DFT results

calcium iron oxide (Ca₃Fe₂O₅) (space group Immm, no. 71) / r²SCAN / energy of formation: -2.44 eV/atom